DFT results

transition-state theory with Eckart tunneling on r2SCAN-D4//ωB97X-D3(BJ) predicts that the gas-phase reaction Si(CH3)3(OCH3) + Si(OH)(CH3)(OSiH3)2 → Si(CH3)(OSiH3)2(OSi(CH3)3) + CH3OH (second reactant: a molecular model of a silanol beside a methyl; surface modeled: a low-k organosilicate) (remark: not checked against measurements) has a log₁₀ of the second-order rate constant (cm³ molecule⁻¹ s⁻¹) in the infinite-pressure limit at 100 °C of -30.4, a log₁₀ of the second-order rate constant (cm³ molecule⁻¹ s⁻¹) in the infinite-pressure limit at 200 °C of -27.7, a log₁₀ of the second-order rate constant (cm³ molecule⁻¹ s⁻¹) in the infinite-pressure limit at 300 °C of -25.9 and a log₁₀ of the second-order rate constant (cm³ molecule⁻¹ s⁻¹) in the infinite-pressure limit at 400 °C of -24.6.
r2SCAN+rVV10//rev-vdW-DF2 gives PF3 adsorbed on Ru(0001) already carrying 5.7 CO adsorbates per square nanometre (A = 1.59 nm²) (remark: the same calculation in rev-vdW-DF2 missed its lab check on clean surfaces) an adsorption energy, with more negative values meaning stronger binding of -2.09 eV.
ωB97X-D3(BJ) gives gaseous TiClF3 a net dipole moment of 0.09 D.
ωB97M-V/SMD//B3LYP-D4 predicts that the rupture of the Si–H bond in Si(OH)2F-H on reaction with F⁻ in aqueous medium (3 extra explicit H2O, [etchant] = 1 M, associative pathway) (remark: this method missed its lab check) has an electronic energy ΔE of the product complex referenced to the free reactants of -138.5 kJ/mol.
r2SCAN + Boltzmann transport with a constant mean free path gives NiAs-type platinum monobismuthide (P6_3/mmc, No. 194) (DFT-r2SCAN optimised crystal structure) (remark: this method missed its lab check) a low-field Hall coefficient R0 for H ∥ a at T = 295 K of -1.24 ×10⁻¹⁰ m³/C, an ordinary Hall coefficient R0 in the low-field limit (T = 295 K, H ∥ c, negative for electrons) of -1.40 ×10⁻¹⁰ m³/C and an orientationally averaged weak-field ordinary Hall coefficient at 295 K of -1.29 ×10⁻¹⁰ m³/C.
PBE0-D3(BJ)//ωB97X-D3(BJ) gives the gas-phase silylation MoH2Cp2 + SiH4 → MoH(SiH3)Cp2 + H2 (remark: not checked against measurements) a Δ‡H at 298 K (singlet PES, referenced to separated reactants) of 174.7 kJ/mol.
RPBE//rev-vdW-DF2 gives the reaction 3 Al3Ti(s) + Al(CH3)3(g) → 3 TiC(s) + 10 Al(s) + 9/2 H2(g) (remark: this method missed its lab check, putting depositions too far uphill) an electronic reaction energy ΔEr of 1.63 eV, a ΔG_rxn (200 °C, each gas at 1 bar) of -0.88 eV, a ΔG_rxn (300 °C, each gas at 1 bar) of -1.23 eV and a ΔG_rxn (400 °C, each gas at 1 bar) of -1.58 eV.
ωB97M-V//ωB97X-D3(BJ) gives the gas-phase dissociative ionization e⁻ + Te(CF3) → Te⁺ + CF3 + 2 e⁻ (remark: not checked against measurements) a thermochemical threshold Eth(0 K) of 11.20 eV.
HSE06 (partly with r2SCAN force constants) + T-matrix and Boltzmann transport gives the Se_C defect in 4H-carborundum (4H phase, 1×10^20 cm^-3 neutral defects on hexagonal C sites, relaxation time approximation at 300 K) (remark: the same calculation in r2SCAN missed its lab check; from a small supercell, whose images affect the defect strongly) a phonon frequency at 50% thermal conductivity accumulation of 2.4 THz and a phonon MFP at 50% thermal conductivity accumulation of 1800 nm.
r2SCAN-D4//ωB97X-D3(BJ) predicts that the gas-phase dissociative electron attachment e⁻ + B(OMe) → B + OCH3⁻ (remark: not checked against measurements) has a thermochemical threshold Eth(0 K) of 4.66 eV.
ωB97M-V/C-PCM//B3LYP-D4 gives the reaction H2O2 + Sn(OH)2(CH3)(OSn(OH)2(CH3)) → Sn(OH)3(CH3) + Sn(OH)2(CH3)(OOH) in aqueous solution (1 M undissociated species in pure water, implicit solvent only) (remark: checked against only a few measurements) a Gibbs free energy of reaction at 25 °C of 4.4 kJ/mol.
transition-state theory on optB88-vdW//r2SCAN+rVV10 gives the reaction O-H* + RuO4 → O-RuO3(OH)* at a full inhibitor layer of (dimethylamino)trimethylsilane (bound by SiMe3(NMe2) + H* → SiC3H9* + C2H7N; 2.8 per nm²) on amorphous SiO2 with 4.1 OH/nm² (1.45 nm² periodic slab, gas held at 10 Pa) (remark: not checked against measurements; one patch of a glass that a learned potential made; the product can fall back, so it assumes a further step that takes 1 s; the slab has a lower form; with estimated vibrations) a lg(r_net / s⁻¹) per site, competing pathways excluded, T = 150 °C of -28.3, a lg(r_net / s⁻¹) per site, competing pathways excluded, T = 250 °C of -25.2 and a lg(r_net / s⁻¹) per site, competing pathways excluded, T = 350 °C of -23.1.
HSE06 gives the Ca_Al defect in ordered In0.125Al0.875N (Cm, No. 8) (ordered compound, not a random alloy, Wyckoff site 2a, 4 × N at d_avg = 1.91 Å) (remark: a further charge may be stable; not checked against measurements) a highest thermodynamically stable charge state of 0.00 e and a lowest stable charge state of -1 e.
RPBE on rescaled rev-vdW-DF2 geometries gives substitutional Sb on the Si site 3.5 Å below the Ni-terminated δ-Ni2Si(100) surface (axis convention b < a < c) (remark: the same calculation in rev-vdW-DF2 missed its lab check on pure metals; the clean slab may be magnetic) a ΔE_sub (Sb from SbH3(g) − 3/2 H2(g), Si to Si(s)) of 0.81 eV.
RPBE//rev-vdW-DF2 predicts that the reaction C2* → 2 C* on Si-terminated HfSi(210) (axes b < c < a) (remark: the saddle has no imaginary mode on a rigid slab; the surface itself rearranges) has an intrinsic activation energy of the surface step, from the adsorbed reactant of 1.75 eV.
PBE0-D3(BJ)/SMD//B3LYP-D4 gives Si–Si bond cleavage in the silicon cluster model SiH2(SiH3)-SiH3 by HF and acetic acid in aqueous solution (3 additional explicit water molecules, 1 M preassociated etchant, associative pathway) (remark: this method missed its lab check) a ΔG‡ at 25 °C (maximum rise in G from the reactants or any prior minimum) of 108.6 kJ/mol and a common logarithm of the transition-state theory (TST) rate per bond per second with 1 molar pre-associated etchant at 25 °C of -6.2.
LAK on r2SCAN geometries predicts that an In atom (bonded to 5 O at 2.10 to 2.18 Å) in amorphous In-Zn mixed oxide with a molar In-to-Zn ratio of 1:3 (undefected host, quenched structure no. 3) (remark: such values missed their lab check, which had only other elements; a learned potential made the glass) has a nuclear quadrupole interaction constant C_Q(¹¹⁵In) of 203 MHz.
r2SCAN gives a Zn atom (bonded to 5 O; 3.52 Å from the defect) at interstitial H (charge -1; as H on metal; nearest metals Ga at 1.6 Å, Ga at 3.3 Å, Zn at 3.5 Å, Zn at 3.5 Å and Ga at 3.6 Å) in a-InGaZnO4 at a low density of 4.75 g/cm³ (remark: not checked against measurements; a learned potential made the glass; usually not the lowest form at this charge; includes a lasting rearrangement of the glass; without the cell's charged background, about 0.2 eV higher per unit of positive charge; with the core hole its sign may differ) a Zn 1s binding energy shift in the initial-state approximation, relative to the Zn mean in the pristine film of 0.23 eV and an initial-state Zn 1s core-level shift (CLS) from the same atom's binding energy in the pristine structure of -0.06 eV.
B2GP-PLYP-D3(BJ)//ωB97X-D3(BJ) gives the gas-phase dissociative ionization e⁻ + Se(vinyl) → Se⁺ + C2H3 + 2 e⁻ (remark: not checked against measurements) a thermochemical threshold Eth(0 K) of 12.79 eV.
rev-vdW-DF2 predicts that the band of the O-H stretch of hydrogen-bonded OH bonded to two Al and Hf (the higher in wavenumber of 2 such; one mode per cell) at the reacting site after the step O-HfCl3* + H2O → O-HfCl2(OH)* + HCl (earlier: HfCl4 binds at O-H and loses Cl as HCl) on OH-terminated α-Al2O3(0001) with 15.3 bridging OH nm⁻² (simulation cell of 1.4 nm²) (remark: such values missed their lab check in r2SCAN+rVV10; the product may have lower forms) has a band position (harmonic approximation) of 3263 cm^-1.
r2SCAN-D4/SMD//B3LYP-D4 with no outer waters predicts that the aqueous conversion of [Cu(NO3)2(H2O)2]⁻ (tetrahedral, singlet, ligand bound by 2 O) to [Cu(NO3)2(H2O)]⁻ (T-shaped, singlet, ligand bound by 2 O) (balanced by liquid water; ligand, in any protonation state: nitrate) (remark: not checked against measurements) has a ΔG°(25 °C) of -3.8 kJ/mol.
PBE0-D3(BJ)//ωB97X-D3(BJ) predicts that the SnCl2I + Cl channel of gas-phase SnCl3I dissociation (remark: not checked against measurements) has a bond strength (BDE, 0 K) of 3.41 eV.
DD-PBE0 on HSE06 geometries predicts that the N_O defect in B1 magnesium monoxide (charge +1, spin 1, about D3d symmetry, nucleus: O with 6 Mg at 2.08 to 2.11 Å, 2.98 Å from the atom with the most spin, mean of 6 alike) has an a_iso(¹⁷O) of 0.01 MHz, an anisotropic part b of the ¹⁷O hyperfine interaction (A∥ = a_iso + 2b) of -1.19 MHz, an oxygen-17 quadrupole coupling constant (QCC) of 0.22 MHz and a local spin population from Voronoi analysis of 0.009 electrons.
detailed balance with unit sticking on optB88-vdW//rev-vdW-DF2 gives Al(dmap)(CH3)2 adsorbed on Ni(111) (dmap: 1-dimethylamino-2-propoxide) (remark: the same calculation in rev-vdW-DF2 missed its lab check on binding energies) a log10 k_des (s⁻¹) at 200 °C of 3.8, a log10 k_des (s⁻¹) at 300 °C of 6.2 and a log10 k_des (s⁻¹) at 400 °C of 7.9.